Calculated properties

Q: What does DFT-HSE06 give for GaCr₄Se₈ (F4̄3m, #216)?
A: The computed VBM–CBM gap is 0.00 eV.

Task: estimate the DFT-r2SCAN result for NaTl(SO₄)₂ (C2/m, #12).
Answer: computed VBM–CBM gap 2.58 eV